{"formula": "KI (potassium iodide)", "sg": "Pm-3m", "xc": "r²SCAN+rVV10", "enthalpy of formation [eV/atom]": -1.65, "experiment": "KI (Fm-3m): formation enthalpy = -327.65 kJ/mol, or -1.6979 eV/atom (298 K)"}
{"formula": "chalcopyrite lithium gallium diselenide", "xc": "r²SCAN+rVV10", "enthalpy of formation [eV/atom]": -1.04}